Simulation summary

crystal, case, theory, remark, result
"iPrOH adsorbed on bare TiN(111), ending in Ti", "coverage 1.08 per nm², intact", rev-vdW-DF2, "the same calculation in r2SCAN+rVV10 missed its lab check; at best metastable, as a reacted form is lower in r2SCAN+rVV10", "E_slab+ads − E_slab − E_ads,free -1.24 eV"
AsCl3 adsorption complex on clean Cu(111), "molecular adsorbate, areal density 1.14 nm⁻²", r2SCAN+rVV10, "this method missed its lab check; at best metastable, as a reacted form is lower in r2SCAN+rVV10", "E_slab+ads − E_slab − E_ads,free -0.96 eV"
"RuO4 adsorbed on 4H-SiC(0001), with one OH on each top Si atom", "coverage 1.02 per nm², intact", rev-vdW-DF2//r2SCAN+rVV10, "not checked against measurements; the gap nearly closes, so it's sensitive to the cell and method; an idealized termination", "E_slab+ads − E_slab − E_ads,free -0.28 eV"
Cl_ad on the Al/Co-terminated (110) facet of CoAl, -, RPBE//rev-vdW-DF2, the same calculation in rev-vdW-DF2 missed its lab check, "chemisorption or physisorption energy (negative if bound) -3.24 eV; formation energy (reference species: HCl(g), H2(g)) -1.04 eV"
CH3 adsorbed on Al/Ni-terminated NiAl(110), -, optB88-vdW//rev-vdW-DF2, the same calculation in rev-vdW-DF2 missed its lab check, "chemisorption or physisorption energy (negative if bound) -1.59 eV; formation energy (reference species: CH4(g), H2(g)) 0.82 eV"
SiI4 adsorbed on Si-terminated TiSi(210) (axes b < c < a), -, optB88-vdW//rev-vdW-DF2, "the same calculation in rev-vdW-DF2 missed its lab check; an adsorbate has partly split; some starts fell apart, so it may be short-lived", "chemisorption or physisorption energy (negative if bound) -2.97 eV; formation energy taking HI(g), SiH4(g) and H2(g) as reference states -5.71 eV"
Ta(NtBu)(NMe2)3 adsorbed on α-cristobalite SiO2(101) with 4.9 single silanols per nm², "molecular adsorbate, areal density 0.61 nm⁻²", ωB97M-V//r2SCAN+rVV10, "the same calculation in r2SCAN+rVV10 missed its lab check; at best metastable, as a reacted form is lower in r2SCAN+rVV10", "E_slab+ads − E_slab − E_ads,free -1.15 eV"
CH3C(CH3)NH* on the Si-terminated hexagonal MoSi2(10-11) surface, -, optB88-vdW//rev-vdW-DF2, the same calculation in rev-vdW-DF2 missed its lab check, "chemisorption or physisorption energy (negative if bound) -1.94 eV; formation energy taking CH4(g), NH3(g) and H2(g) as reference states 1.14 eV"
HfCp(NMe2)3 adsorbed on bare C54-TiSi2(001), "molecular adsorbate, areal density 0.64 nm⁻²", r2SCAN+rVV10, "not checked against measurements; partly dissociated, with a bond stretched by over 18%; the thin slab distorts; the surface is metastable, as it has a lower form", "E_slab+ads − E_slab − E_ads,free -1.81 eV"
Mo(CO)6 adsorbed on germanium (100)-(2×1) terminated with one Cl per dimer atom, "molecular adsorbate, areal density 0.78 nm⁻²", ωB97M-V//r2SCAN+rVV10, not checked against measurements, "E_slab+ads − E_slab − E_ads,free -0.59 eV"
HCl adsorbed on silicon (100)-(2×1) terminated with one H per dimer atom, "molecular adsorbate, areal density 0.85 nm⁻²", RPBE-D3//r2SCAN+rVV10, not checked against measurements, "E_slab+ads − E_slab − E_ads,free -0.16 eV"
adsorbed CH3CH2I on Rh(111), -, rev-vdW-DF2, this method missed its lab check, "chemisorption or physisorption energy (negative if bound) -1.34 eV; formation energy taking CH4(g), HI(g) and H2(g) as reference states -0.11 eV"
"RuCpEt(CO)2 adsorbed on diamond(100)-(2×1), with one H on each dimer atom", "coverage 0.99 per nm², intact", rev-vdW-DF2//r2SCAN+rVV10, not checked against measurements, "E_slab+ads − E_slab − E_ads,free -0.50 eV"
AlH2(CH3)* on Al/Ir-terminated IrAl(110), -, r2SCAN+rVV10//rev-vdW-DF2, the same calculation in rev-vdW-DF2 missed its lab check; a bond is so stretched that an adsorbate may be little more than its pieces, "chemisorption or physisorption energy (negative if bound) -4.41 eV; ΔE_f (vs. Al(s), CH4(g), H2(g)) -2.66 eV"
Mo(C6H6)2 adsorbed on amorphous Al2O3 with 7.2 OH per nm², "coverage 0.90 per nm², intact", r2SCAN+rVV10, "not checked against measurements; one small patch, and a learned potential made the glass; the surface is metastable, as it has a lower form", "E_slab+ads − E_slab − E_ads,free -0.93 eV"
Hdmpd adsorbed on Ru(0001), "Hdmpd: 2,4-dimethyl-1,3-pentadiene", optB88-vdW//rev-vdW-DF2, the same calculation in rev-vdW-DF2 missed its lab check, "chemisorption or physisorption energy (negative if bound) -2.33 eV; formation energy (reference species: CH4(g), H2(g)) 4.02 eV"
"PH3 adsorbed on hydroxylated m-HfO2(-111), 2.3 terminal + 2.3 bridging OH nm⁻²", "molecular adsorbate, areal density 0.76 nm⁻²", RPBE-D3//r2SCAN+rVV10, not checked against measurements, "E_slab+ads − E_slab − E_ads,free -0.66 eV"
SiCl3F adsorbed on Ni/Si-terminated NiSi(111), -, rev-vdW-DF2, this method missed its lab check, "chemisorption or physisorption energy (negative if bound) -0.39 eV; formation energy referenced to gas-phase HF, SiH4, HCl and H2 -4.03 eV"
"SiH3I on Ni-terminated δ-Ni2Si(100), axes b < a < c", -, r2SCAN+rVV10//rev-vdW-DF2, the same calculation in rev-vdW-DF2 missed its lab check, "chemisorption or physisorption energy (negative if bound) -2.61 eV; formation energy taking SiH4(g), HI(g) and H2(g) as reference states -3.31 eV"
CoCp(CO)2 adsorbed on bare Mo(110), "molecular adsorbate, areal density 0.89 nm⁻²", vdW-DF2, the same calculation in r2SCAN+rVV10 missed its lab check, "E_slab+ads − E_slab − E_ads,free -2.15 eV"
"Mo(CO)6 on an initially clean, non-crystalline InGaZnO4 surface", "molecular adsorbate, areal density 0.86 nm⁻²", HSE06-D3//r2SCAN+rVV10, "not checked against measurements; one small patch, and a learned potential made the glass", "E_slab+ads − E_slab − E_ads,free -1.10 eV"
"BF3 adsorbed on hydroxylated bixbyite Y2O3(111), with 3.1 bridging OH per nm²", "coverage 0.52 per nm², intact", HSE06-D3//r2SCAN+rVV10, not checked against measurements, "E_slab+ads − E_slab − E_ads,free -3.05 eV"
O2 on anatase TiO2(101) fluorinated to 5.2 nm⁻² terminal F plus 5.2 nm⁻² bridging F, "molecular adsorbate, areal density 0.86 nm⁻²", RPBE-D3//r2SCAN+rVV10, not checked against measurements, "E_slab+ads − E_slab − E_ads,free -0.09 eV"
ZnEt2 adsorbed on bare α-MoO3(010), "molecular adsorbate, areal density 0.77 nm⁻²", rev-vdW-DF2//r2SCAN+rVV10, "not checked against measurements; the program warned about an electronic state; the gap nearly closes, so it's sensitive to the cell and method; at best metastable, as a reacted form is lower in r2SCAN+rVV10", "E_slab+ads − E_slab − E_ads,free -0.75 eV"